DFT results

Crystal, Symmetry, Functional, Enthalpy of mixing ΔH_mix from the P63mc end members AlN and BN [meV/atom]
Al2BN3, Cmc21, MACE-MPA-0+D3(BJ) (machine-learned potential), 179.6